| Formula | Case | Method | Remark | Result |
|---|---|---|---|---|
| amorphous gallium zinc oxide with an atomic Ga:Zn ratio of 1:2 | Ga atom (bonded to 4 O; 3.43 Å from the defect) at an O vacancy (charge +2; the missing O was bonded to 1 Ga and 2 Zn; nearest metals Zn at 2.3 Å, Zn at 2.6 Å, Ga at 2.9 Å, Zn at 3.1 Å and Zn at 3.1 Å) | LAK on r2SCAN geometries | such values missed their lab check; a learned potential made the glass; the sign means little, as η is near 1 | ⁷¹Ga quadrupole coupling constant (C_Q) -20.6 MHz |
| Cd adatom on a free-standing 1T-SnS2 monolayer containing a single top-layer S vacancy | - | HSE06+rVV10 on r2SCAN+rVV10 geometries | the same calculation in r2SCAN+rVV10 missed its lab check; may not be converged | relative energy of the permeation transition state (reference: isolated atom) 0.69 eV; saddle-point energy for permeation through the sheet, relative to an adatom on the pristine sheet 0.94 eV |
| amorphous multicomponent oxide with In, Ga and Zn cations in a mole ratio of 2:3:1 | Ga atom (bonded to 5 O; 3.91 Å from the defect) at interstitial H (charge -1; as H on metal; nearest metals Zn at 1.6 Å, Ga at 1.7 Å, Ga at 3.2 Å, Ga at 3.5 Å and Zn at 3.6 Å) | DFT (r2SCAN) | not checked against measurements; a learned potential made the glass; usually not the lowest form at this charge; without the cell's charged background, about 0.2 eV higher per unit of positive charge; with the core hole its sign may differ | initial-state ΔBE(Ga 1s) vs. the Ga mean in the defect-free film -0.15 eV; ΔEB(Ga 1s, initial state) with respect to the same site in the defect-free cell -0.33 eV |
| hydroxylated hexagonal La2O3(0001) with 10.0 × 10¹⁴ OH per cm² | gain peak (mostly the O-H stretch of weakly hydrogen-bonded OH bonded to three La) in the infrared difference spectrum (after less before, reacting groups only, field normal to the surface, 20 cm-1 line width) of the step O-H* + O-HfCl3* → (O)2HfCl2* + HCl (earlier: HfCl4 binds at O-H and loses Cl as HCl), slab model with a cell area of 1.2 nm² | r2SCAN+rVV10 | not checked against measurements; one of several forms of this termination; the product may have lower forms | IR intensity increase ΔI per cell, as one line of the same peak height 17 km/mol |
| gas-phase dissociative electron attachment e⁻ + SbCl3(NMe3) → SbCl2(NMe3)⁻ + Cl | - | CCSD(T)//ωB97X-D3(BJ) | not checked against measurements | thermodynamic threshold (T = 0 K) 1.82 eV |
| SiHCl3 adsorbed on Si-terminated MnP-type RhSi(011) (axes b < a < c) precovered with 12.6 Si per nm² | 1.58 nm² cell | optB88-vdW//rev-vdW-DF2 | the same calculation in rev-vdW-DF2 missed its lab check on clean surfaces; the search may have missed a lower arrangement of the layer; it binds differently on the clean surface | change in E_ads with respect to the pristine surface (positive = less strongly bound) 0.04 eV |
| Si–N bond cleavage by F⁻ in the silicon nitride cluster model SiF3-NHSi(OH)3 in aqueous solution | extra explicit waters: 3, etchant: 1 M, mechanism: associative | ωB97M-V/SMD//B3LYP-D4 | this method missed its lab check | Gibbs energy change ΔG for forming the prereaction complex from the separated reactants at 25 °C 11.2 kJ mol⁻¹; ΔG_TS1 relative to the sum of the isolated reactants (Si–F bond making, T = 25 °C) 16.3 kJ mol⁻¹; G(first intermediate, adduct) − G(separated reactants) at 25 °C -38.5 kJ mol⁻¹; Gibbs energy of the Si–O bond-forming transition state (TS2) at 25 °C measured from the reactants at infinite separation -2.8 kJ mol⁻¹; ΔG of the second intermediate vs. separated reactants (adduct, 25 °C) -7.3 kJ mol⁻¹; ΔG‡ of TS3 (step with 2 H transfers) with respect to the separated reactants at 25 °C 13.0 kJ mol⁻¹ |
| monoclinic Ga2O3 | Te atom occupying an O lattice site, charge +1, spin 1/2, on the O site with 3 Ga at a mean 1.91 Å, about Cs symmetry, nucleus: Ga with 3 O at 1.82 to 1.83 Å and 1 Te at 2.51 Å, 2.51 Å from the atom with the most spin | hybrid DFT (HSE06) | this charge is never the stable one | e²qQ/h for ⁶⁹Ga 49.1 MHz; EFG asymmetry parameter η 0.16; integrated spin magnetization in the atom's Voronoi volume 0.003 electrons; atomic s spin population ρs (PAW sphere) -0.002 electrons; spin-up minus spin-down p occupation in the atom's PAW sphere -0.002 electrons; integrated d spin density inside the atomic PAW sphere 0.001 electrons |
| InGaZnO4 quenched into the amorphous state at 3 K ps⁻¹ | O atom (neighbours Ga at 1.84 Å (which has 4 O), In at 2.16 Å (4 O), In at 2.19 Å (6 O), In at 2.44 Å (6 O); 2.66 Å from the defect) at an O vacancy (charge +2; the missing O was bonded to 2 In, 1 Ga and 1 Zn; nearest metals Zn at 2.3 Å, Ga at 2.3 Å, In at 2.4 Å, In at 2.4 Å and Zn at 3.7 Å), 1 eV broadening, energies calibrated against the measured ZnO peak | r2SCAN with half a core hole | not checked against measurements; a learned potential made the glass | maximum cross-section σ_max of the 1st of 3 O K-edge absorption peaks 1.14 Mb; σ_abs at O K-edge peak 2 of 3 0.93 Mb; O K-edge absorption cross section at the 3rd of 3 peaks 0.50 Mb |
| zinc-doped InSb (F-43m) with a dopant concentration of 2.3×10²⁰ atoms/cm³ (1.56% of the indium replaced) | neutral dopants in a periodic supercell, lattice constants fixed at the undoped r2SCAN+rVV10 values, without SOC | TASK on r2SCAN geometries | the same calculation in HSE06 missed its lab check | calculated band gap change of the undoped host at the same hole concentration in a jellium background 0.002 eV; optical band gap widening (undoped host, same hole concentration, jellium background) 0.272 eV; optical mass m_opt with the acceptors replaced by host atoms and jellium at the same hole count 0.353 m_0; unscreened plasmon energy of the undoped host at matched hole density in a homogeneous neutralizing background 0.938 eV |
| As-for-Si substitution at a Si dangling bond with three N back-bonds near the interface of Si3N4 on polar GaN surfaces | interface 2 between GaN (N face, (000-1)) and amorphous Si3N4, 1.0 Å into the Si3N4 | TASK | one site in one model; shallow levels aren't counted | stable charge state for EF from EV to EC in GaN 0.00 e |
| Lu-doped polar orthorhombic HfO2 (Pca2₁) with Lu on 6.25% of cation sites and charge-compensating vacancies on 1.56% of O sites | (001) layer under equibiaxial strain of 0%, one Hf30Lu2O63 special quasi-random cell, domain-wall-free switching with interchange of spacer and polar sublayers | DFT (r2SCAN) | not checked against measurements | ΔEsw (switching barrier) 67.2 meV per formula unit; total energy change on polarization reversal with the dopant configuration frozen 13.5 meV per formula unit; ½ΔP on switching, c-axis component 47.9 μC/cm2 |
| reaction Ru(CH2CHCHCH2)(PhEt)* → Ru(PhEt)* + CH2CHCHCH2* on Ru(0001) precovered with 7.5 NH per nm² | 1.59 nm² cell, PhEt: ethylbenzene | RPBE//rev-vdW-DF2 | an adsorbate's ring lies on the surface, and has nearly left its metal; the layer has a lower arrangement that the search missed; the barrier may be far too high, as the path may not begin at the reactant's lowest pose; a lower path may have been missed; only an estimate, as no saddle converged; the reactant is unbound in this method, so this means little | forward activation barrier from the adsorbed reactant 1.24 eV |
| antiparallel bilayer of GaSe-type InS on SnSe2 in AbC CbbC stacking | site order bottom to top, uppercase = anion, coherently strained layers | rev-vdW-DF2 | not checked against measurements; sensitive to the choice of valence shells | energy relative to AbC AccA stacking 80.73 meV per unit cell; interlayer spacing d (between the facing atomic planes) 3.701 Å |
| Co(CO)4 adsorbed on Co/Si-terminated CoSi(100) precovered with 5.1 CH3 per nm² | 1.17 nm² cell | r2SCAN+rVV10//rev-vdW-DF2 | the same calculation in rev-vdW-DF2 missed its lab check on clean surfaces; a pose with a barely broken bond is lower; an adsorbed state may be short-lived; it may split as it lands; the slab's lower magnetic state isn't used | adsorption energy E_ads (negative = bound) -2.16 eV |
| atomic P on the stepped Rh(211) surface | 1.4 P atoms/nm², most stable site | rev-vdW-DF2 | - | P local vibrational mode (LVM) frequency, lowest of three, host frozen 204 cm⁻¹; intermediate frequency among the three frozen-host vibrational modes of the phosphorus atom 245 cm⁻¹; P local vibrational mode (LVM) frequency, highest of three, host frozen 291 cm⁻¹ |